[HSE06] interstitial H near the interface of Al2O3 on As-terminated In0.5Ga0.5As(001), in In0.5Ga0.5As at a distance of 1.3 Å from its lower As-terminated (001) interface with Al2O3 (no. 2), 1-fold As-coordinated at q = +1, 1-fold at q = -1 (remark: one site in one model; one charge is only metastable; a charge may be bound only by the small cell; this method missed its lab check): +1/0 trap level above the In0.5Ga0.5As valence band edge = 0.78 eV, E_CBM(In0.5Ga0.5As) − ε(+1/0) = -0.26 eV, +1/0 trap level above the valence band edge of amorphous Al2O3 = 4.35 eV, trap level (+1/0) below EC of a-Al2O3 = 1.08 eV